First-principles data

Ba2ZnS3 (#62) / DFT-r2SCAN / tensile modulus: 67 GPa